Simulation summary

Within r²SCAN, Sr2Au7Zn (space group P-4m2) is found to have a reflectance (450 nm) of 44 %, a reflectance (550 nm) of 53 %, a reflectance (633 nm) of 67 % and a reflectance (650 nm) of 67 %.
Ca3Pd4Ga2 (space group C2/m) was studied in r²SCAN, where its reflectance (450 nm) equals 48 %, its reflectance (550 nm) equals 56 %, its reflectance (633 nm) equals 61 % and its reflectance (650 nm) equals 63 %.
Within r²SCAN, Ca3Ni3Ge (space group Cmcm) is found to have a reflectance (450 nm) of 48 %, a reflectance (550 nm) of 53 %, a reflectance (633 nm) of 54 % and a reflectance (650 nm) of 55 %.
Within r²SCAN, Dy2NiAs2 (space group P63/mmc) is found to have a reflectance (450 nm) of 37 %, a reflectance (550 nm) of 41 %, a reflectance (633 nm) of 42 % and a reflectance (650 nm) of 41 %.